Formula & Space group & System & Theory & Result \\
\hline
MgHgSe₂ & C2/c, No. 15 & - & DFT-PBEsol & unit-cell edge length a 6.977 Å; b-axis length 4.246 Å; length of lattice vector c 13.24 Å; density 6.518 g/cc; average nearest-neighbor distance 2.526 Å; mean bond length at the Mg site for 4-fold coordination 2.630 Å \\
TaMo2Se6 & Cm & - & r²SCAN+D3(BJ) & unit-cell edge length a 17.48 Å; b-axis length 3.365 Å; length of lattice vector c 6.663 Å; density 7.502 g/cc; average nearest-neighbor distance 2.537 Å; conventional unit cell angle β 107.1 degrees \\
VMoO₅ (vanadyl molybdate) & P4/n, No. 85 & substitutional In on the vanadium site (In(V)), substitution level 1/4 & r²SCAN+rVV10 & unit-cell edge length a 6.734 Å; mean shortest interatomic distance from the doping site 2.101 Å \\
HfTe & I4₁md, No. 109 & - & DFT-r2SCAN & unit-cell edge length a 3.783 Å; length of lattice vector c 13.08 Å; density 10.86 g/cc; average nearest-neighbor distance 2.887 Å; mean bond length at the Te site for 6-fold coordination 2.888 Å \\